First-principles data

* HfZrO4 [Pc], Sc on Hf's site next to Ta on Hf's site, polar orthorhombic phase, Hf and Zr in alternate (001) planes, charge +1, spin 1/2, about C1 symmetry, nucleus: Zr with 7 O at 2.02 to 2.27 Å, 2.27 Å from the atom with the most spin: r2SCAN on HSE06 geometries (remark: the isotropic part is numerically unsure by about 3 MHz; the isotropic part lacks core polarization; in a test radical the isotropic part was over 25% off the all-electron value) ⁹¹Zr Fermi contact term A_iso 6.13 MHz